Simulation summary

Co2P3O10 (P-1) / r2SCAN+U / d ln μ/d ln V of the magnetic moment μ: 0.02 / bulk modulus B: 42.3 GPa
MgNi2O3(O2) (Cmcm) / r2SCAN+U / d ln μ/d ln V of the magnetic moment μ: 0.24 / bulk modulus B: 69.7 GPa